Simulation summary

## tetragonal Ti$_{3}$K$_{5}$F$_{14}$ [P4/mnc, no. 128]
r2SCAN+U results
electron effective mass m$_{n}$* (density of states): 21 m0
N$_{C}$ (300 K): 2.5e+21 per cm³
energy difference from the first conduction band to the next with the same spin: 0.00 eV
separation between the spin-up and spin-down conduction band minima: 0.69 eV
density of states effective mass of holes: 15 m0
valence-band effective DOS at room temperature: 1.5e+21 per cm³

## monoclinic NpRb$_{3}$F$_{7}$ [Cm, no. 8]
r²SCAN results
electron effective mass m$_{n}$* (density of states): 40 m0
N$_{C}$ (300 K): 6.4e+21 per cm³
energy difference from the first conduction band to the next with the same spin: 0.00 eV
density of states effective mass of holes: 45 m0
valence-band effective DOS at room temperature: 7.5e+21 per cm³
spacing between the uppermost valence band and the next one of like spin: 0.00 eV